r2SCAN predicts that Ni4Ca2Ge3P (space group P-4m2) has a real relative permittivity (n² − k²) at 633 nm of -5.9 and an ε2 at 633 nm of 10. r2SCAN+rVV10 gives Bi2Sn3AgCa3 (space group P-62m) an unscreened Drude plasma frequency ħω_p of 4.67 eV, a lowest principal unscreened plasma frequency of 4.08 eV, a position of the lowest plasmon resonance of 11.48 eV, a plasmonic figure of merit −ε′/ε″ at 633 nm of 0.02, a solar-weighted absorptance of an optically thick sample of 41 % and a T_vis of a 10 nm film of 28 %. r2SCAN gives Pd3MnLa2Ge4 (space group P-4m2) a La 5d electron count per atom (filled states) of 2.1, an occupied La 5d band center relative to the Fermi level of -2.48 eV, a La 4f electron count per atom (filled states) of 0.2, an occupied La 4f band center relative to the Fermi level of -1.77 eV, a Mn 3d electron count per atom (filled states) of 5.5 and an occupied Mn 3d band center relative to the Fermi level of -3.20 eV. r2SCAN predicts that AlAu4AgMg2 (space group R-3m) has a reflectivity for light of wavelength 450 nm of 82 %, a reflectivity for light of wavelength 550 nm of 82 %, a reflectivity for light of wavelength 633 nm of 76 % and a reflectivity for light of wavelength 650 nm of 76 %. r2SCAN gives AlCu2Pt8 (space group C2/m) an imaginary dielectric function ε2 (interband only) at 0.5 eV of 117, an imaginary dielectric function ε2 (interband only) at 0.75 eV of 83, an imaginary dielectric function ε2 (interband only) at 1 eV of 64, an imaginary dielectric function ε2 (interband only) at 1.25 eV of 53, an imaginary dielectric function ε2 (interband only) at 1.5 eV of 48 and an imaginary dielectric function ε2 (interband only) at 2 eV of 29. r2SCAN gives Ce2CdZnAs2O2 (space group P-4m2) a nearest-neighbour bond length d(Ce–O) of 2.37 Å, a nearest-neighbour bond length d(Cd–As) of 2.66 Å and a nearest-neighbour bond length d(Zn–As) of 2.66 Å. r2SCAN gives DyMoO4Cl (space group C2/m) a cell volume per atom of 17.2 Å3/atom. r2SCAN gives Ir5MoZr6 (space group Cmmm) a Zr 4d electron count per atom (filled states) of 3.0, an occupied Zr 4d band center relative to the Fermi level of -3.28 eV, a Mo 4d electron count per atom (filled states) of 5.5, an occupied Mo 4d band center relative to the Fermi level of -1.96 eV, an Ir 5d electron count per atom (filled states) of 8.0 and an occupied Ir 5d band center relative to the Fermi level of -3.55 eV. r2SCAN predicts that LaCuGa (space group P63/mmc) has a mean La Bader volume of 23.4 Å³, a mean Cu Bader volume of 20.1 Å³ and a mean Ga Bader volume of 23.8 Å³. r2SCAN gives Sn4Ir2Sc5 (space group Pbam) a nearest-neighbour bond length d(Sc–Ir) of 2.67 Å, a nearest-neighbour bond length d(Ir–Sn) of 2.82 Å and a nearest-neighbour bond length d(Sc–Sn) of 3.04 Å. r2SCAN predicts that Pd5Ba6O15 (space group C2) has a nearest-neighbour bond length d(Pd–O) of 1.95 Å and a nearest-neighbour bond length d(Ba–O) of 2.54 Å. r2SCAN predicts that Zn6NbTi (space group P4/mmm) has an intraband plasma frequency of 2.75 eV, a √⟨v_F²⟩ of 3.25 ×10⁵ m/s, an electrical resistivity times electron MFP of 23.1 ×10⁻¹⁶ Ω m², a plasma frequency along the direction where it is lowest of 2.73 eV, a highest plasma frequency ωp in any direction of 2.80 eV and a resistivity–mean free path product along the best axis of 22.8 ×10⁻¹⁶ Ω m². r2SCAN+rVV10 gives C28H14I2N4S12 (space group P-1) a C 2p electron count per atom (filled states) of 2.5, an occupied C 2p band center relative to the Fermi level of -6.22 eV, a H 1s electron count per atom (filled states) of 0.6, an occupied H 1s band center relative to the Fermi level of -6.97 eV, a N 2p electron count per atom (filled states) of 3.5 and an occupied N 2p band center relative to the Fermi level of -4.89 eV. r2SCAN+U predicts that Pb2VO(PO4)2 (space group P21/c) has a mean Bader charge on lead atoms of 1.53 e, a mean Bader charge on vanadium atoms of 2.19 e, a mean Bader charge on phosphorus atoms of 3.87 e and a mean Bader charge on oxygen atoms of -1.44 e. r2SCAN predicts that Al3Th (space group P63/mmc) has a N(EF) with SOC of 0.55 per eV per atom. r2SCAN gives AgRu3Sc4 (space group R-3m) a CIE 1976 lightness of 72, a CIELAB a* (+ red, − green) of -1, a b* (CIELAB color) of 4 and a metric chroma C*ab of 4.